First-principles data

monoclinic ordered Hf0.5Ti0.5O2 in P21/m, (010) face, film 3.6 angstroms in thickness; DFT-PBE (remark: doubtful: the cells may differ in a second way, such as a distortion that only some of them made, so their differences needn't come from the stated change); surface energy 0.43 J/m2
hexagonal Ir1 Ru1 in P-6m2, (11-20) face, film 6.8 angstroms in thickness; DFT-PBE; surface energy 3.23 J/m2
hexagonal Mo1 Nb1 S2 Se2 in P-6m2, Fe-for-Mo substitution, 1 of 4 replaced; PBE+D3(BJ); lattice constant a 3.284 Å; lattice constant c 12.10 Å; mean distance from the doped site to its 6 nearest neighbours 2.431 Å; change in volume per atom -1.199 %
Cu2 Ni1, slab model of the (010) surface, approx. thickness 11 Å, Al instead of the outermost Cu; WC; density of states within about 0.2 eV of the Fermi level 0.550 states/eV per atom
10H-PbI2 in P3m1, sheet, 1 layer; PBE+D3(BJ); formation energy -0.86 eV/atom
Cu3Au-type AuAg3, Zn-for-Au substitution, 1 of 8 replaced; DFT (r2SCAN); lattice constant a 4.103 Å; mean distance from the doped site to its 12 nearest neighbours 2.875 Å; change in volume per atom -0.474 %
orthorhombic ordered WS1.5Te0.5 in Pmc21; r²SCAN+D3(BJ); volume 20.0 Å³/atom
orthorhombic Ga1 Li2 in Cmcm, neutral Li vacancy (14-fold site), supercell size: 36 atoms; DFT (LDA); density of states within about 0.4 eV of the Fermi level 0.263 states/eV per atom
monoclinic Al1 Ga2 N8 Nb3 in Pm; DFT-PBE; energy of mixing from Ga3Nb3N8 and Al3Nb3N8 in the Pm structure -1.190 meV/atom
trigonal ordered HfS1.5Te0.5 in P3m1, neutral Te vacancy, 24-atom cell, chemical potentials of the pure elements; PBE+D3(BJ); formation energy 2.87 eV
CoNiSi4 in Pmmn, neutral Si-on-Ni antisite, 24-atom cell; DFT-PBEsol; density of states within about 0.4 eV of the Fermi level 0.285 states/eV per atom
orthorhombic Mo1 Si6 V1 W1 in Fmm2, neutral Si vacancy (next to 1 Mo, 5 Si, 3 V and 1 W), supercell size: 27 atoms; r²SCAN+SOC (remark: doubtful: the average over energy may be far from the value at the Fermi level itself, and can even change the other way); density of states within about 0.4 eV of the Fermi level 0.430 states/eV per atom
orthorhombic Ag1 F2 Li1 in Pmn21, (110) face, film 8.5 angstroms in thickness; HSEsol; calculated smallest direct gap 3.234 eV
monoclinic Si5 Sn1 in P2/m, In-for-Sn substitution, 1 of 4 replaced; DFT-PBE; substitution energy 0.45 eV
trigonal Ge2 Sc2 Te5 in P-3m1, neutral Sc vacancy, supercell size: 36 atoms; rev-vdW-DF2; mean outward shift of the defect site's first shell of neighbours 0.118 Å; largest shift of a host atom 0.407 Å
VIr3 in Pm-3m, neutral Ir-on-V antisite, 32-atom cell, V-rich; DFT-PBEsol; formation energy 3.03 eV
tetragonal cadmium sulphide (CdS) in I-4m2, Mn-for-Cd substitution, 25% Mn doping, +2% biaxial strain in the (001) plane; WC; calculated widest gap near the Fermi level 0.285 eV; calculated gap between filled and empty levels 0.285 eV [measured: undoped CdS (phase not stated): band gap 2.4 eV (bulk macrocrystals)]
tetragonal Al1 Co1 Cu1 Mn1 in P4mm, (110) face, film 8.3 angstroms in thickness; DFT-PBE (remark: not the ground state); mean distance to the nearest neighbour 2.474 Å; distance between the film's outermost nuclei 6.496 Å; shortest distance between two atoms 2.400 Å
hexagonal C1 In1 Nb1 Sc1 in P63mc, (10-10) face, film 11.3 angstroms in thickness; DFT-PBE; work function 3.36 eV
trigonal Al3 As2 P1 in P3m1, (11-20) face, film 4.0 angstroms in thickness; PBE+D3; ionization potential 5.74 eV
orthorhombic Br1 F2 N1 Ti2 in Pmmm, Te-for-Br substitution, 25% Te-doped; DFT (r2SCAN); density of states within about 0.4 eV of the Fermi level 0.326 states/eV per atom
IrNiGe2 in Pmn21; DFT-PBE; density of states within about 0.4 eV of the Fermi level 0.252 states/eV per atom
trigonal Al1 In2 N3 in P3m1, neutral In vacancy (site 1 of 2), supercell size: 24 atoms; DFT (r2SCAN); mean outward shift of the defect site's first shell of neighbours 0.163 Å; largest shift of a host atom 0.299 Å
BaSrS2O6 in Pm, Bi substituting for S (site 2 of 2), 12.5% Bi; DFT (LDA); lattice constant a 4.470 Å; lattice constant b 5.385 Å; lattice constant c 6.429 Å; mean distance from the doped site to its 3 nearest neighbours 2.025 Å; change in volume per atom 3.074 %